Simulation summary

At the r2SCAN level, La3Ir7Ga2 (R-3m) shows an absorption of a small sphere in water (400 to 700 nm) of 14 μm²/μm³ and an absorption of a small sphere in water (700 to 1350 nm) of 3.2 μm²/μm³.

At the r2SCAN level, La2MgSn (P4/mmm) shows an absorption of a small sphere in water (400 to 700 nm) of 18 μm²/μm³ and an absorption of a small sphere in water (700 to 1350 nm) of 5.7 μm²/μm³.

At the r2SCAN level, Nb2Cr3Ga (R-3m) shows an absorption of a small sphere in water (400 to 700 nm) of 10 μm²/μm³ and an absorption of a small sphere in water (700 to 1350 nm) of 3.4 μm²/μm³.

At the r2SCAN level, Sr4LaAg5 (P4/mmm) shows an absorption of a small sphere in water (400 to 700 nm) of 32 μm²/μm³ and an absorption of a small sphere in water (700 to 1350 nm) of 12 μm²/μm³.

At the r2SCAN level, Sr3Pd6PtB2 (R-3m) shows an absorption of a small sphere in water (400 to 700 nm) of 21 μm²/μm³ and an absorption of a small sphere in water (700 to 1350 nm) of 5.9 μm²/μm³.

According to r2SCAN, Sr2Pt2Sn (Immm) has an absorption of a small sphere in water (400 to 700 nm) of 23 μm²/μm³ and an absorption of a small sphere in water (700 to 1350 nm) of 5.9 μm²/μm³.

According to r2SCAN, Nb6SnBi (Pm-3) has an absorption of a small sphere in water (400 to 700 nm) of 10 μm²/μm³ and an absorption of a small sphere in water (700 to 1350 nm) of 3.7 μm²/μm³.

According to r2SCAN, RhPt2Zn4 (I4/mmm) has an absorption of a small sphere in water (400 to 700 nm) of 18 μm²/μm³ and an absorption of a small sphere in water (700 to 1350 nm) of 5.1 μm²/μm³.

At the r2SCAN level, Nb4Re (R-3m) shows an absorption of a small sphere in water (400 to 700 nm) of 11 μm²/μm³ and an absorption of a small sphere in water (700 to 1350 nm) of 3.9 μm²/μm³.

At the r2SCAN level, LaIrIn4Ga (P4/mmm) shows an absorption of a small sphere in water (400 to 700 nm) of 17 μm²/μm³ and an absorption of a small sphere in water (700 to 1350 nm) of 4.9 μm²/μm³.

According to r2SCAN, MoFe2Ni (P4/mmm) has an absorption of a small sphere in water (400 to 700 nm) of 7.2 μm²/μm³ and an absorption of a small sphere in water (700 to 1350 nm) of 2.6 μm²/μm³.

According to r2SCAN, Sc8RuIr2 (C2/m) has an absorption of a small sphere in water (400 to 700 nm) of 14 μm²/μm³ and an absorption of a small sphere in water (700 to 1350 nm) of 5.7 μm²/μm³.

At the r2SCAN+rVV10 level, Ti2SbSe6 (C2/m) shows an absorption of a small sphere in water (400 to 700 nm) of 11 μm²/μm³ and an absorption of a small sphere in water (700 to 1350 nm) of 6.7 μm²/μm³.

At the r2SCAN+U level, SrYNiO4 (I4mm) shows an absorption of a small sphere in water (400 to 700 nm) of 7.9 μm²/μm³ and an absorption of a small sphere in water (700 to 1350 nm) of 16 μm²/μm³.

According to r2SCAN, Ba4Pd2Ag5 (P2/m) has an absorption of a small sphere in water (400 to 700 nm) of 26 μm²/μm³ and an absorption of a small sphere in water (700 to 1350 nm) of 8.8 μm²/μm³.

According to r2SCAN, La2Mo2Ge2C (C2/m) has an absorption of a small sphere in water (400 to 700 nm) of 13 μm²/μm³ and an absorption of a small sphere in water (700 to 1350 nm) of 4.8 μm²/μm³.